Calculated properties

AlGaYN₃ (Cm, #8)
functional: r2SCAN meta-GGA
effective mass of electrons: 0.63 m_0

ordered Bi₂S₁.₅Te₁.₅ (Cm, #8)
functional: DFT-LDA
effective mass of electrons: 0.40 m_0

antimonselite (Sb₂Se₃), 2D form, 2-layer
functional: rev-vdW-DF2
effective mass of electrons: 0.19 m_0

ordered CsIn₀.₅Al₀.₅Br₂Cl (I4/mmm, #139)
functional: DFT (PBE)
effective mass of electrons: 0.38 m_0

ordered Na₀.₆₂₅Li₀.₃₇₅F (I4/mmm, #139)
functional: DFT (PBEsol)
effective mass of electrons: 0.62 m_0

r-BN (R3m, #160), 2D form, 2-layer
functional: rev-vdW-DF2
effective mass of electrons: 0.94 m_0

ScInN2 (Pmmn)
functional: DFT (PBE)
effective mass of electrons: 0.23 m_0

ScLuLa₂O₆ (P3m1, #156)
functional: DFT (PBE)
effective mass of electrons: 1.33 m_0

SnSiO4 (P2)
functional: optB88-vdW
effective mass of electrons: 0.58 m_0

pyrochlore Zr₂Lu₂O₇ (Fd-3m, #227)
functional: DFT (PBE)
effective mass of electrons: 0.56 m_0

ordered In₀.₂Ga₀.₈P (R3m, #160)
functional: DFT (PBEsol)
effective mass of electrons: 0.13 m_0

ordered GaP₀.₄As₀.₆ (Cm, #8)
functional: DFT (PBEsol)
effective mass of electrons: 0.06 m_0